Computed values

r2SCAN gives CaCu2O4 (I41/amd) a shortest Cu–O bond length of 1.82 Å and a shortest Ca–O bond length of 2.25 Å.
r2SCAN predicts that Ba$_{2}$Ni$_{2}$Ag (Immm, No. 71) has a mean atomic volume of 24.8 Å³/atom.
r2SCAN predicts that Na$_{2}$BiCuF$_{8}$ (P-1, No. 2) has an effective mass of electrons of 9.00 m_0.
r²SCAN+rVV10 shifted to the HSE06 gap predicts that Rb3Ca2USe6 (rubidium calcium uranium selenide) (C2/m) has a n$_{∞}$ of 2.20, a high-frequency dielectric constant of 4.83, a refractive index n (λ = 589 nm) of 2.36, a Δn (long-wavelength limit) of 0.078, a birefringence (λ = 589 nm) of 0.123 and a photon energy hν at the 1 per micron onset of direct absorption of 2.79 eV.
r²SCAN shifted to the HSE06 gap gives double perovskite Sr2CuTeO6 a real part of the refractive index at 589 nm with the electric field perpendicular to c of 2.03 and a refractive index along the c axis at 589 nm of 1.97.
r2SCAN gives Mg6Pd2Cu (P-3m1) a resistivity × MFP, worst axis of 11.4 ×10⁻¹⁶ Ω m².
r²SCAN+rVV10 predicts that La$_{6}$As$_{2}$P$_{3}$Te (C2/m, No. 12) has an E$_{F}$-referenced center of mass of the occupied As 4p partial DOS of -2.07 eV, a n(P 3p) per atom summed over filled states of 3.8, an E$_{F}$-referenced center of mass of the occupied P 3p partial DOS of -2.31 eV, a n(Te 5s) per atom summed over filled states of 1.6, an E$_{F}$-referenced center of mass of the occupied Te 5s partial DOS of -11.74 eV and a n(Te 5p) per atom summed over filled states of 4.4.
r²SCAN+U gives Mn$_{3}$Ti$_{3}$Te$_{2}$O$_{16}$ (Cm, No. 8) a Curie-Weiss temperature θ$_{CW}$ of -47 K.
r2SCAN gives LaSc$_{2}$Ag$_{2}$Sn$_{2}$ (R-3m, No. 166) a reflectivity (450 nm) of 47 %, a reflectivity (550 nm) of 49 %, a reflectivity (633 nm) of 50 % and a reflectivity (650 nm) of 49 %.
r2SCAN gives La$_{5}$Ge$_{2}$Sb (I4/mcm, No. 140) a principal component of the electric field gradient at the germanium site of -5.30 ×10²¹ V/m², an EFG asymmetry (Ge) of 0.66, an abs(C$_{Q}$) for Ge of 25.1 MHz, a highest-frequency Ge NQR line of 4.03 MHz, a principal component of the electric field gradient at the antimony site of 0.71 ×10²¹ V/m² and an EFG asymmetry (Sb) of 0.00.
r2SCAN predicts that BaAg$_{3}$Ga$_{2}$ (P6/mmm, No. 191) has a Ba 5d projected DOS at the Fermi level (states/eV per Ba atom) of 1.36, an Ag 4d projected DOS at the Fermi level (states/eV per Ag atom) of 0.067, a Ga 4s projected DOS at the Fermi level (states/eV per Ga atom) of 0.10 and a Ga 4p projected DOS at the Fermi level (states/eV per Ga atom) of 0.58.
r²SCAN+rVV10 predicts that the 119Sn Mössbauer spectrum of C$_{18}$H$_{18}$SiSn (P-1, No. 2) has a δ$_{IS}$ (Sn, rel. to CaSnO$_{3}$ or SnO$_{2}$) of 1.33 mm/s, a quadrupole splitting (QS) at the Sn site of -0.25 mm/s, a principal component of the electric field gradient at the tin site of 2.81 ×10²¹ V/m² and an EFG asymmetry (Sn) of 0.76.